HSE06 on r²SCAN geometries predicts that an O atom (bonded to 1 In and 3 Zn; 2.53 Å from the defect) at interstitial H (charge +1; as a hydroxyl; nearest metals Zn at 2.4 Å, Zn at 2.5 Å, Zn at 2.5 Å, In at 2.7 Å and Ga at 2.9 Å) in amorphous InGaZnO4 (remark: such values missed their lab check; a learned potential made the glass) has a C_Q (e²qQ/h) of ¹⁷O of 3.02 MHz.